DFT results

We ran ωB97M-V//r2SCAN+rVV10 on the etch step (*O)3SiF + HF(g) + HF(g) → (*O)2SiF2 + *OH + HF(g) (HF breaking the Si-O back bond, with a second HF as the proton's relay) on α-cristobalite SiO$_2$(101) with 4.9 single Si-OH groups per nm² (simulation cell with a 1.63 nm² cross-section parallel to the surface) (remark: not checked against measurements; a better way to the gas may need less) and found that its desorption energy of the gaseous product is 0.37 eV. When an In atom (neighbours O at 2.11, 2.15, 2.21, 2.26 and 2.26 Å; H at 1.85 Å; nearest metal Ga at 3.01 Å; 1.85 Å from the defect) at an O vacancy holding one H (charge -1; as H on metal; the missing O was bonded to 2 In and 1 Ga; nearest metals In at 1.9 Å, In at 2.0 Å, Ga at 2.8 Å, In at 3.4 Å and In at 3.4 Å) in a-InGaO (In:Ga = 2:1) is calculated with LAK on r2SCAN geometries (remark: such values missed their lab check, which had only other elements; a learned potential made the glass; it may ionize in a larger cell; metals trap two of the electrons, and in HSE06 such forms are almost never as stable as charge +1; includes a lasting rearrangement of the glass), the quadrupole coupling C_Q of ¹¹⁵In is 225 MHz and the field-gradient asymmetry η is 0.44. When the decomposition of Si$_2$Cl$_6$* to SiCl$_2$SiCl$_3$* + Cl* over Co/Si-terminated CoSi(100) in the presence of coadsorbed CO (3.4 nm⁻²) (1.17 nm² of surface per periodic cell) is calculated with RPBE//rev-vdW-DF2, the energy of the transition state less that on the clean surface, both relative to the gas is 0.95 eV. We ran r2SCAN+rVV10 on the band of the antisymmetric N-H stretch of hydrogen-bonded NH2 bonded to Si (one mode per cell) at the reacting site after the step N-H* + Hf(NMe2)4 → N-Hf(NMe2)3* + HNMe2 on amorphous Si3N4 with 4.3 NH2 and 4.3 NH per nm² (1.2 nm² cell) (remark: one small patch, and a learned potential made the glass; the product may have lower forms) and found that its mean length of the stretching bonds is 1.008 Å, its Cartesian force constant between the bond's two atoms (along the bond) is 42.9 eV/Å² and its hydrogen-bond length from H to N is 2.17 Å. We ran HSE06 + one-dimensional multiphonon theory on a P-for-S substitution in zinc blende ZnS (space group F-43m, #216) (total magnetic moment 1 μB for q = 0 and 0 μB for q = -1) (remark: from an extrapolated curve; other routes probably dominate; such values missed their lab check badly, and real capture can be far faster) and found that its direct multiphonon capture cross-section at 300 K (hole capture at charge -1) is 2.6e-15 cm², its direct multiphonon capture cross-section at 150 K (hole capture at charge -1) is 9.5e-16 cm², its direct multiphonon capture cross-section at 450 K (hole capture at charge -1) is 5.9e-15 cm², its direct multiphonon capture coefficient at 300 K (hole capture at charge -1) is 2.9e-08 cm³/s and its activation energy of the capture cross-section near 300 K (hole capture at charge -1) is 0.05 eV. When Mg on Si's site next to N on C's site in 4H-SiC (space group P63mc) (4H polytype, charge +1, spin 1, on the hexagonal site of C and the quasi-cubic site of Si, about Cs symmetry, nucleus: C with 3 Si at 1.85 to 1.86 Å and 1 Mg at 2.14 Å, 3.4 Å from the atom with the most spin) is calculated with DFT-HSE06, the principal ¹³C hyperfine value (smallest in size) is 2.18 MHz, the principal ¹³C hyperfine value (middle in size) is 3.47 MHz, the principal ¹³C hyperfine value (largest in size) is 52.6 MHz and the core-polarization part of the isotropic ¹³C hyperfine coupling is -19.6 MHz. When an O atom (neighbours Ga at 1.82 Å (which has 4 O), Zn at 1.92 Å (4 O), In at 2.06 Å (5 O)) in amorphous In-Ga-Zn oxide (In:Ga:Zn = 2:1:1) (defect-free, quenched sample 7, 1 eV broadening, energy scale calibrated to ZnO's measured peak) is calculated with r2SCAN with half a core hole (remark: such values missed their lab check; a learned potential made the glass), the onset of the O K-edge absorption (where the cross-section reaches 0.25 Mb) is 532.31 eV, the centroid of the O K-edge absorption (over 528 to 548 eV) is 538.91 eV, the peak energy of the O K-edge absorption (1st of 4 peaks) is 534.6 eV, the peak energy of the O K-edge absorption (2nd of 4 peaks) is 536.5 eV, the peak energy of the O K-edge absorption (3rd of 4 peaks) is 539.2 eV and the peak energy of the O K-edge absorption (4th of 4 peaks) is 543.8 eV. We ran r2SCAN+rVV10 on the band of the Hf-O stretch of OH bonded to Hf and two La (mixed with the skeletal bend at La bonded to eight O; one mode per cell) at the reacting site before the step O-HfCl3* + H2O → O-HfCl2(OH)* + HCl (earlier: HfCl4 binds at O-H and loses Cl as HCl) on hydroxylated (0001) surface of hexagonal La$_2$O$_3$ with 10.0 OH groups per square nanometer (cell covering 1.2 square nanometres) (remark: one of several forms of this termination) and found that its mean length of the stretching bonds is 2.106 Å, its Cartesian force constant between the bond's two atoms (along the bond) is 6.9 eV/Å² and its share of the named motion in the band is 39 %.